Q: What does transition-state theory on optB88-vdW//r2SCAN+rVV10 give for the reaction WOCl4 → WOCl3* + Cl* at a full inhibitor layer of butanethiol (bound by BuSH → C4H9S* + ½ H2; 6.1 per nm²), less one molecule per cell, on clean W(110) surface (1.48 nm² cell, gas at 10 Pa) (remark: not checked against measurements; a lower path may exist; from a constrained structure, not a true saddle; its electronic state is in doubt; the adsorbed precursor is ionized, so this holds only at about one per cell; the inhibitors move aside, over an unknown barrier; the product can fall back, so it assumes a further step that takes 1 s; the rate leaves out the wait in a deeper state, so may be far too fast; the reference layer relaxed to a lower form; the top may be a constrained point on the way into the layer; with estimated vibrations)?
A: The log10 of net reaction events per site per second at 250 °C, disregarding competing reactions is -0.7, the log10 of net reaction events per site per second at 400 °C, disregarding competing reactions is -1.5 and the log10 of net reaction events per site per second at 550 °C, disregarding competing reactions is -3.7.

Task: estimate the transition-state theory on HSE06-D3(BJ)//r2SCAN+rVV10 result for the reaction Ru(PhEt)(Et-chd) → Ru(PhEt)* + Et-chd (Ru(PhEt)(Et-chd) = (1-ethyl-1,4-cyclohexadiene)(ethylbenzene)ruthenium) on clean, unfunctionalized surface of amorphous HfO2 (1.19 nm² cell, gas at 10 Pa) (remark: r2SCAN+rVV10 missed its lab check on sticking probabilities; a lower path may exist; crowded by its periodic images; one patch of a glass that a learned potential made).
Answer: log10 of net reaction events per site per second at 150 °C, disregarding competing reactions -2.2, log10 of net reaction events per site per second at 250 °C, disregarding competing reactions 1.1, log10 of net reaction events per site per second at 350 °C, disregarding competing reactions 3.2 and log10 of net reaction events per site per second at 450 °C, disregarding competing reactions 3.4

Task: estimate the rev-vdW-DF2//r2SCAN+rVV10 result for the reaction Co(C5H5)* + H2 → CoH(C5H5)* + H* (with that H on an atom that held the fragment) on product state of O-H* + CoCp2 → O-Co(C5H5)* + CpH on a-Al2O3 at 7.2 OH nm⁻² (1.11 nm² cell) (remark: not checked against measurements; includes a rearrangement of the surface; one patch of a glass that a learned potential made; the precursor's own reaction is doubtful; the reference surface isn't in its lowest form; the slab has a lower form).
Answer: activation barrier from the adsorbed state 0.37 eV

Q: What does RPBE//r2SCAN+rVV10 give for the reaction C8H18O3P* + H2 → OctPO3H2 + H* at a full inhibitor layer of octylphosphonic acid (bound by OctPO3H2 → PC8H18O3* + ½ H2; 5.4 per nm²) on clean Cu(111) surface (1.48 nm² cell) (remark: r2SCAN+rVV10 missed its lab check on layers' densities and losses; a higher saddle may lie on the way)?
A: The saddle-point energy relative to the isolated reactants is 1.27 eV and the largest on-path barrier, referenced to a local minimum along the path is 0.39 eV.

Task: estimate the rev-vdW-DF2//r2SCAN+rVV10 result for the reaction [C8H18O3P]* + Ru(tmm)(CO)3 → [C8H18O3P]Ru(tmm)(CO)2* + CO (Ru(tmm)(CO)3 = tricarbonyl(trimethylenemethane)ruthenium) at a full inhibitor layer of octylphosphonic acid (bound by OctPO3H2 → PC8H18O3* + ½ H2; 5.7 per nm²), less one molecule per cell, on bare Ru(0001) (1.57 nm² cell) (remark: not checked against measurements; from a constrained structure, not a true saddle; the reference layer relaxed to a lower form).
Answer: saddle-point energy relative to the isolated reactants 4.44 eV and activation barrier from the adsorbed state 4.99 eV

Task: estimate the transition-state theory on optB88-vdW//r2SCAN+rVV10 result for the reaction Ru(dmpd)* + H2 → RuH* + Hdmpd on methylated amorphous SiO2 (a model of SiOCH), with 2.8 Si-CH3 and 1.4 OH per nm², carrying the product of O-H* + Ru(dmpd)2 → O-Ru(dmpd)* + Hdmpd (1.45 nm² cell, gas at 10 Pa) (remark: not checked against measurements; a spin crossing wasn't calculated; one patch of a glass that a learned potential made; the precursor's own reaction is doubtful; the slab may have a lower form).
Answer: kB T² d ln k/dT for the reaction from the adsorbed state at 250 °C 0.30 eV, base-10 logarithm of the unimolecular rate constant from the adsorbed state in s⁻¹ at 250 °C 9.6, log10 of the back-reaction rate constant in s⁻¹ at 250 °C 12.2 and log10 of the forward turnover frequency in s⁻¹ at 250 °C, neglecting the reverse reaction 3.3

Q: What does transition-state theory on rev-vdW-DF2//r2SCAN+rVV10 give for the reaction Ru(EtCp)* + H2 → RuH(EtCp)* + H* (with that H on an atom that held the fragment) on amorphous Ta2O5 with adsorbed O-Ru(EtCp)* (OH density 4.7 per nm²) from the reaction of Ru(EtCp)(dmpd) with O-H* that releases dimethylpentadiene (Hdmpd) (1.27 nm² cell, gas at 10 Pa) (remark: not checked against measurements; a bond of the adsorbed molecule is much longer than in the gas; one patch of a glass that a learned potential made; the precursor's own reaction is doubtful; the product can fall back, so it assumes a further step that takes 1 s; the slab has a lower form)?
A: The log10 of net reaction events per site per second at 150 °C, disregarding competing reactions is -14.2, the log10 of net reaction events per site per second at 250 °C, disregarding competing reactions is -13.5, the log10 of net reaction events per site per second at 350 °C, disregarding competing reactions is -13.1 and the log10 of net reaction events per site per second at 450 °C, disregarding competing reactions is -12.7.

Q: What does r2SCAN+rVV10 give for GeCl4 adsorbed on H-terminated Si(110) (one H per top-layer Si atom) (1.25 nm² cell)?
A: The d(Ge_ads–H_surf), shortest is 3.22 angstrom.

Task: estimate the transition-state theory on optB88-vdW//r2SCAN+rVV10 result for the reaction C4H7O* → C3H7* + CO* at a full inhibitor layer of butanal (bound by butanal → C4H7O* + ½ H2; 6.1 per nm²) on bare Co(0001) (1.47 nm² cell) (remark: r2SCAN+rVV10 missed its lab check on layers' densities and losses; with estimated vibrations).
Answer: activation energy of the forward reaction from the local Arrhenius slope at 250 °C 1.14 eV, base-10 logarithm of the forward rate constant in s⁻¹ at 250 °C 2.6 and log10 of the forward turnover frequency in s⁻¹ at 250 °C, neglecting the reverse reaction 2.6

Q: What does r2SCAN+rVV10 give for the reaction Mo(C6H6)(C6H6·H)* + H2 → MoH(C6H6)(C6H6·H)* + H* (with that H on an atom that held the fragment) on β-Si3N4(0001) with 6.0 OH and 6.0 NH per nm², carrying the product of O-H* + Mo(C6H6)2 → O-Mo(C6H6)(C6H6·H)* (1.50 nm² cell) (remark: not checked against measurements; a higher saddle may lie on the way; a lower path may exist; the slab has a lower form)?
A: The activation barrier from the adsorbed state is 1.00 eV and the saddle-point energy relative to the isolated reactants is 0.92 eV.

Q: What does transition-state theory on HSE06-D3(BJ)//r2SCAN+rVV10 give for the reaction Ge-H* + SiHCl3 → Ge-SiHCl2* + HCl on Ge(100) (2×1) reconstructed surface with every dimer atom capped by one H (1.28 nm² cell, gas at 10 Pa) (remark: r2SCAN+rVV10 missed its lab check on sticking probabilities; with estimated vibrations)?
A: The base-10 logarithm of the unimolecular rate constant from the adsorbed state in s⁻¹ at 250 °C is -3.5.

Task: estimate the optB88-vdW//r2SCAN+rVV10 result for the reaction C8H17S* → C8H16 + SH* at a full inhibitor layer of 1-octanethiol (bound by OctSH → C8H17S* + ½ H2; 5.9 per nm²) on clean Mo(110) surface (1.54 nm² cell) (remark: r2SCAN+rVV10 missed its lab check on layers' densities and losses; a higher saddle may lie on the way).
Answer: activation energy barrier 1.95 eV

Q: What does transition-state theory on optB88-vdW//r2SCAN+rVV10 give for the reaction MoOF3* + H2 → MoHF3(OH)* on TiN(111), with a full layer of O in the places of the next N, and H on one O in three, carrying the product of O-H* + MoOF4 → O-MoOF3* + HF (0.93 nm² cell, gas at 10 Pa) (remark: not checked against measurements; the product can fall back, so it assumes a further step that takes 1 s; with estimated vibrations)?
A: The log10 of net reaction events per site per second at 150 °C, disregarding competing reactions is -22.0, the log10 of net reaction events per site per second at 250 °C, disregarding competing reactions is -20.0, the log10 of net reaction events per site per second at 350 °C, disregarding competing reactions is -18.6 and the log10 of net reaction events per site per second at 450 °C, disregarding competing reactions is -17.7.

Task: estimate the r2SCAN+rVV10 result for MoO2Cl2 adsorbed on a full inhibitor layer of 3-hexyne (bound by hexyne + H* → C6H11*; 2.8 per nm²), less one molecule per cell, on wurtzite-structure (B4) CoO(0001) with 5.7 bridging OH per nm², standing in for the native oxide of cobalt (1.40 nm² cell) (remark: not checked against measurements; includes a rearrangement of the surface).
Answer: molecular adsorption energy (negative if bound) -2.21 eV

Task: estimate the rev-vdW-DF2//r2SCAN+rVV10 result for the reaction [C5H14NSi]* + Hf(NMe2)4 → NMe2* + [C5H14NSi]Hf(NMe2)3* (Hf(NMe2)4 = tetrakis(dimethylamido)hafnium) at a full inhibitor layer of (dimethylamino)trimethylsilane (bound by SiMe3(NMe2) → SiC5H14N* + ½ H2; 2.0 per nm²) on clean Rh(111) surface (0.99 nm² cell) (remark: not checked against measurements; from a constrained structure, not a true saddle; its electronic state is in doubt; r2SCAN+rVV10's magnetism here may be an artefact).
Answer: saddle-point energy relative to the isolated reactants 3.13 eV and activation barrier from the adsorbed state 3.99 eV

Task: estimate the rev-vdW-DF2//r2SCAN+rVV10 result for the reaction Ru(dmpd)* + H2 → RuH* + Hdmpd on hydroxylated monoclinic ZrO2(-111), with 4.5 bridging OH per nm², carrying the product of O-H* + Ru(dmpd)2 → O-Ru(dmpd)* + Hdmpd (1.33 nm² cell) (remark: not checked against measurements; a structure isn't fully relaxed; the precursor's own reaction is doubtful).
Answer: reaction energy including product desorption, relative to the separated reactants 3.17 eV and product desorption energy 2.98 eV

Task: estimate the transition-state theory on r2SCAN+rVV10 result for the reaction Ru(tmm)(CO)3 → Ru(tmm)(CO)2* + CO (Ru(tmm)(CO)3 = tricarbonyl(trimethylenemethane)ruthenium) at a full inhibitor layer of 3-hexyne (bound by hexyne + H* → C6H11*; 2.7 per nm²) on a-WO3 with 4.1 OH/nm² (W native oxide model) (1.46 nm² cell, gas at 10 Pa) (remark: not checked against measurements; one patch of a glass that a learned potential made; with estimated vibrations).
Answer: Arrhenius desorption energy E_des of the gaseous product, T = 250 °C 0.11 eV, log10 of the pre-exponential of the product desorption step in s⁻¹ at 250 °C 14.1 and log10 of the rate coefficient for desorption of the gaseous product in s⁻¹ at 250 °C 13.0

Task: estimate the r2SCAN+rVV10 result for the reaction Mo(NtBu)2(NMe2)2 → Mo(NtBu)2(NMe2)* + NMe2* (Mo(NtBu)2(NMe2)2 = bis(tert-butylimido)bis(dimethylamido)molybdenum) on disordered RuO2 layer on Ru(0001), with 3.8 OH per nm² (a model of ruthenium's native oxide) (1.57 nm² cell) (remark: this method missed its lab check on barriers; one patch of a glass that a learned potential made).
Answer: saddle-point energy relative to the isolated reactants -1.71 eV